formula; symmetry; functional; remark; result; expt.
Sn8FeZn7Cu16Se24S8; P1; r²SCAN; the magnetic order is undecided; "maximum local moment m_max 3.23 μB; magnetisation μ0M 0.03 T; E(lowest non-FM order) − E(FM) -1 meV per magnetic atom"; -
sarcopside-type ferrous phosphate; -; r²SCAN+U; the magnetic order is undecided; "maximum local moment m_max 3.49 μB; magnetisation μ0M 0.31 T; E(lowest non-FM order) − E(FM) -9 meV per magnetic atom"; -
VNi2Te3; P21/m; r²SCAN+rVV10; -; "maximum local moment m_max 1.24 μB; magnetisation μ0M 0.00 T; absolute spin polarisation at the Fermi level 0.00 %"; -
tetragonal Heusler SnFeRh2; -; r²SCAN; -; "maximum local moment m_max 3.39 μB; magnetisation μ0M 0.81 T; absolute spin polarisation at the Fermi level 8 %; E(lowest non-FM order) − E(FM) 130 meV per magnetic atom"; saturation moment per atom = 0.925 μB (tetragonally distorted Heusler, 4.2 K)
MnGe2O6; P42/mnm; r²SCAN+U; -; "maximum local moment m_max 2.60 μB; magnetisation μ0M 0.42 T; E(lowest non-FM order) − E(FM) 1 meV per magnetic atom"; -
Sn3Ti16CuO40; P1; HSEsol; the magnetic order is undecided; "maximum local moment m_max 1.12 μB; magnetisation μ0M 0.06 T"; -
Ga26MoAs27; F-43m; r²SCAN; -; "maximum local moment m_max 0.64 μB; magnetisation μ0M 0.00 T; E(lowest non-FM order) − E(FM) -4 meV per magnetic atom"; -
BaRuO4; P21/c; r²SCAN; -; "maximum local moment m_max 0.79 μB; magnetisation μ0M 0.00 T; E(lowest non-FM order) − E(FM) -5 meV per magnetic atom"; -